Within r2SCAN, the 12 O atoms (those within 4 Å of the defect) at an O vacancy (charge 0; the missing O was bonded to 2 In, 1 Ga and 1 Zn; nearest metals Ga at 1.7 Å, In at 2.0 Å, In at 2.2 Å, Zn at 2.2 Å and Zn at 3.1 Å) in a-In–Ga–Zn–O with cation ratio In:Ga:Zn = 2:1:1 (remark: not checked against measurements; a learned potential made the glass; it may ionize in a larger cell) is found to have an average initial-state O 1s BE shift vs. the same atoms in the defect-free cell of 0.11 eV. the gas-phase dissociative ionization e⁻ + SiHMe(OEt)2 → SiH(OEt)2 + CH3⁺ + 2 e⁻ was studied in B2GP-PLYP-D3(BJ)//ωB97X-D3(BJ) (remark: not checked against measurements), where its thermochemical threshold at 0 K equals 13.73 eV. Within r²SCAN+rVV10//rev-vdW-DF2, Ni(iPr-dad) adsorbed on Si-terminated NiSi2(111) (iPr-dad: 1,4-diisopropyl-1,4-diazabutadiene) (remark: the same calculation in rev-vdW-DF2 missed its lab check) is found to have a formation energy relative to Ni(s), CH4(g), NH3(g) and H2(g) of 6.44 eV. An F atom (in F6Mo; bonded to Mo, and to Ta of the surface; one of 4 alike) of reacted MoF6 (split into F5Mo (on N and Ta) and F (on Ta)) on bare cubic TaN(100), distorted (coverage 0.65 per nm²) was studied in RPBE ΔSCF on r²SCAN+rVV10 geometries (remark: not checked against measurements; the thin slab distorts; the surface is metastable, as it has a lower form; the slab is probably too thin, so it may be 0.4 eV off; other products may be lower), where its F 1s binding energy shift relative to F bonded to Mo in gas-phase MoF6 (work function of the adsorbate-free surface added) equals -5.01 eV. Within r²SCAN ΔSCF on HSE06 geometries, an N atom (bonded to 1 H at 1.01 Å and 2 Si at 1.71 to 1.74 Å; 2.9 Å into the amorphous Si3N4 from the interface) in a stack of SiO2-on-Si3N4 structure (remark: atoms' shifts narrowly missed their lab check; one small model of the interface) is found to have a N 1s core-level shift with respect to the mean binding energy in the a-Si3N4 interior of 0.41 eV. Within transition-state theory on PBE0-D3(BJ), the gas-phase reaction Ti(NEt2)4 + HF → TiF(NEt2)3 + HNEt2 (remark: not checked against measurements; the reactants first form a complex; the barrier from the reactants' complex may be much higher) is found to have a log10(k′/s⁻¹), with k′ the pseudo-first-order rate constant at 100 Pa co-reactant and 200 °C of 6.1, a log10(k′/s⁻¹), with k′ the pseudo-first-order rate constant at 100 Pa co-reactant and 300 °C of 5.3 and a log10(k′/s⁻¹), with k′ the pseudo-first-order rate constant at 100 Pa co-reactant and 400 °C of 4.8. Within LAK on r²SCAN geometries, a Zn atom (neighbours O at 1.96, 2.02, 2.02 and 2.20 Å; nearest metal Zn at 2.81 Å; 2.32 Å from the defect) at an O vacancy (charge +1; the missing O was bonded to 2 In and 2 Zn; nearest metals In at 1.8 Å, Zn at 2.3 Å, Zn at 2.6 Å, In at 2.6 Å and Zn at 3.3 Å) in amorphous indium zinc oxide with an atomic In:Zn ratio of 2:1 (remark: not checked against measurements; a learned potential made the glass; it may ionize in a larger cell; the isotropic part lacks core polarization; this form is never the stable one in HSE06) is found to have a ⁶⁷Zn isotropic hyperfine parameter A_iso of -4.6 MHz, a ⁶⁷Zn HFC tensor principal value of least magnitude of -6.1 MHz, an intermediate-magnitude principal value of the ⁶⁷Zn hyperfine tensor of 6.2 MHz and a ⁶⁷Zn hyperfine coupling Azz (largest-magnitude principal value) of -13.8 MHz. the decomposition of surface-bound RuO3 to surface-bound RuO2 and O on Ru(0001) with 15.7 coadsorbed Si atoms per nm² (1.02 nm² surface supercell) was studied in r²SCAN+rVV10//rev-vdW-DF2 (remark: the same calculation in rev-vdW-DF2 missed its lab check on clean surfaces' barriers; the surface itself rearranges; an adsorbed state may be short-lived; the barrier may be far too high, as the path may not begin at the reactant's lowest pose; the layer is metastable; only an estimate, as no saddle converged), where its activation barrier relative to the adsorbed reactant equals 0.53 eV.